Simulation summary

A substitutional boron impurity at the silicon site paired with a sodium interstitial defect (B_Si–Naᵢ) in α-quartz silica (charge +1, spin 1/2, about C1 symmetry, nucleus: Na with 6 O at 2.20 to 2.62 Å, part of the defect, 2.26 Å from the atom with the most spin) was studied in DD-PBE0 on HSE06 geometries (remark: not fully relaxed), where its sodium-23 electric quadrupole coupling constant eQV_zz/h equals -4.24 MHz and its ∫(ρ↑ − ρ↓) dV over the atom's Voronoi cell equals -0.001 electrons.